gaseous SiF3(iPr-amd)⁻, doublet, anion of: (N,N'-diisopropylacetamidinato)trifluorosilane by ωB97X-D3(BJ) (remark: the ion is at best metastable) => Hirshfeld spin population on the N,N'-diisopropylacetamidinato ligand 0.94